DFT results

When H₂ adsorbed on a silicon-terminated CoSi₂(111) slab precovered with 9.9 chlorine atoms per nm² (1.12 nm² of surface per periodic cell) is calculated with rev-vdW-DF2 (remark: this method missed its lab check on clean surfaces; the surface itself rearranges; the layer rearranges into a lower form than its reference; may include a further rebuilding of the surface), the adsorption energy, with more negative values meaning stronger binding is -0.05 eV and the adsorption energy relative to that on the clean surface (positive = destabilized) is 0.00 eV.
When Mo(N(CH₃)₂)4 on an Mo(321) slab with 5.4 Al per nm² preadsorbed (1.67 nm² of surface per periodic cell) is calculated with rev-vdW-DF2 (remark: this method missed its lab check on clean surfaces), the adsorption energy, with more negative values meaning stronger binding is -2.76 eV.
We ran RPBE//rev-vdW-DF2 on H₂ on the methylcyclopentadienyl-modified Ru(0001) slab (initial MeCp surface density 2.5 per nm²) (1.59 nm² of surface per periodic cell) (remark: the same calculation in rev-vdW-DF2 missed its lab check on clean surfaces; an adsorbed state may be short-lived) and found that its adsorption energy, with more negative values meaning stronger binding is -0.01 eV.
When MeOH adsorbed on InP(100)-(2×2), ending in P dimers with one H each (undissociated, 0.72 molecules/nm²) is calculated with rev-vdW-DF2//r2SCAN+rVV10 (remark: not checked against measurements), the Ead (negative values indicate attraction to the surface) is -0.43 eV.